Simulation summary

According to HSE03, Pb3Sn2TiO9 (Pm) (+0.8% biaxial strain in the (001) plane) has a calculated minimum direct band gap of 2.949 eV.
At the DFT (PBEsol) level, InAg7Se4 (C2/m) shows a ρ of 7.236 g cm⁻³, an average nearest-neighbor distance ⟨d_NN⟩ of 2.580 Å, a unit-cell edge length a of 11.70 Å, a lattice constant b of 7.855 Å, a cell parameter along the c axis of 8.111 Å and a conventional-cell β of 133.1 degrees.
According to DFT-LDA, Ca2In2O5 (Pmm2) has a formation energy of -2.45 eV atom⁻¹.
According to PBE0, halite (NaCl) has a calculated energy band gap of 7.21 eV. In the lab, it shows a band gap of 9.0 eV.
According to DFT (PBE), CuPt-ordered Ga2PAs ((11-20) plane strained biaxially by +1.5%) has an E_strained − E_unstrained of 4.659 meV/atom and a mean in-plane normal stress in the tension-positive convention of 2.208 GPa.
According to PET-OMat-S (machine-learned potential), NiPt3Ge2Si2 (#6) (remark: without LO-TO splitting) has a highest-frequency Γ mode without LO–TO splitting of 345 cm⁻¹.
At the MS2 level, the manganese lead germanide Mn6PbGe (#123) (remark: not the ground state; doubtful: it includes the strain energy of another functional's geometry) shows a formation energy of 0.13 eV atom⁻¹.
At the rSCAN level, the cesium lead iodide CsPbI3 (#127) shows a calculated energy band gap of 1.84 eV.
According to MACE-MPA-0 (machine-learned potential), orthorhombic LuLaO3 ((010) plane strained biaxially by +0.8%) has an average volume per atom of 14.8 Å³/atom.
At the rigid-ion Morse (force field) level, the magnesium zinc oxide MgZnO2 (#166) ((0001) plane strained biaxially by +2.4%) shows an E_strained − E_unstrained of 11.59 meV/atom and a mean in-plane normal stress in the tension-positive convention of 8.000 GPa.
According to SevenNet-l3i5 (machine-learned potential), the zinc zirconium titanium oxide Zn2ZrTiO6 (#146) has a lowest zone-center optical phonon frequency (negative if imaginary) of 104.8 cm⁻¹.
At the DFT (PBEsol) level, wurtzite AlN (#186) (+2% uniaxial strain parallel to [0001]) shows an average lateral strain of -0.383 %.
According to DFT (PBE), the magnesium tin hafnium oxide Mg2Sn2HfO8 (#12) has a formation energy of -2.28 eV atom⁻¹.
According to DFT (PBE), BaSrBi intermetallic (#44) has a maximum distance from Bi to its first-shell neighbors of 3.819 Å.
According to AM05, Ba2TiMnSb4 (I-4m2) (remark: doubtful) has a mean density of states in a window of roughly ±0.2 eV centred on E_F of 0.534 states/eV per atom, a DOS spin polarization near E_F of -79.99 % and a maximum local spin moment of 3.592 μB.
At the r2SCAN meta-GGA level, the mercury nickel niobium oxide Hg2NiNb2O8 (#15) shows a maximum local spin moment of 1.700 μB.
According to DFT (PBEsol), VCo2Si6 (P-3m1) has a mean density of states in a window of roughly ±0.2 eV centred on E_F of 0.386 states/eV per atom.
According to PET-OMat-S (machine-learned potential), the cobalt palladium silicide CoPd2Si6 (#139) has a formation energy of -0.30 eV atom⁻¹.
At the DFT-LDA level, CdZnC2O6 (#148) shows a calculated energy band gap of 3.32 eV.
According to MEAM (force field), Ti7V (P-6m2) (+2% biaxial strain in the (0001) plane) has an E_strained − E_unstrained of 8.207 meV/atom and a mean in-plane normal stress in the tension-positive convention of 3.718 GPa.
At the r2SCAN meta-GGA level, the mercury zinc sulfide HgZnS2 (#8) ((001) plane strained biaxially by +0.8%) shows a hole effective mass m_h* harmonically averaged over directions of 0.272 mₑ, an E_strained − E_unstrained of 0.696 meV/atom and a mean in-plane normal stress in the tension-positive convention of 0.651 GPa.
According to HSEsol, Ga2PSb (#115) ((001) plane strained biaxially by +2%) has a calculated energy band gap of 0.80 eV.
At the DFT (PBEsol) level, Bi2Sn2SeTe4 (#8) shows a ρ of 6.999 g cm⁻³, an average nearest-neighbor distance ⟨d_NN⟩ of 2.979 Å, a unit-cell edge length a of 13.76 Å, a lattice constant b of 6.189 Å, a cell parameter along the c axis of 9.722 Å and a conventional-cell β of 134.5 degrees.
According to HSE06@PBE, an atomically thin sheet of Mo2W2S5Se3 (ε_yy = +3.6%, other strain components zero, y in-plane and ⊥ shortest lattice vector) has a calculated minimum direct band gap of 1.891 eV.